{"formula": "Co₂NiSi₆", "sg": "No. 139", "case": "+2.4% biaxial strain in (001), no Poisson relaxation", "xc": "DFT (r2SCAN)", "density of states within about 0.2 eV of the Fermi level [states/eV per atom]": 0.236, "energy relative to the unstrained cell [meV/atom]": 17.83, "mean in-plane stress, positive in tension [GPa]": 8.869}